When spinel CdIn2O4 (space group Fd-3m) (+2% biaxial strain in the (110) plane) is calculated with PBEsol (remark: without LO-TO splitting), the top optical phonon is 563 cm-1.